First-principles data

* PdSnTe (palladium tin telluride) (#216): AM05 calculated band gap 0.0 eV
* Mg3ZnS2SeTe (#6): PET-OMat-S (machine-learned potential) transverse speed of sound in a polycrystal 2.339 km/s, elastic Debye temperature 264.8 K
* Ge4PbC3 (P3m1): MACE-MPA-0 (machine-learned potential) bulk modulus 63 GPa
* Bi2PS (R-3m), on the lattice of Bi2AsS: PBEsol density of states within about 0.2 eV of the Fermi level 0.469 states/eV per atom, mean Fermi velocity 8.435 10⁵ m/s
* SrGa2O4 (C2), on the lattice of SrAl2O4: r2SCAN static permittivity 10; vs experiment: unstrained SrGa2O4 (phase not stated): static permittivity 9.2 (ceramic, at microwave frequency, sintered at 1275 C)
* Na2Ag2Br3I (#5): r2SCAN+D3(BJ)-ATM (remark: doubtful: it includes the strain energy of another functional's geometry) energy of mixing from Ag4Br3I and Na4Br3I in the I-42m structure 2.242 meV/atom
* In2TeS (Pmn21), +2% uniaxial strain along [001]: LDA calculated band gap 0.8 eV
* lithium antimonide (Li3Sb) (#225), +1% biaxial strain in the (001) plane: G0W0+BSE refractive index at 589 nm with excitons 3.735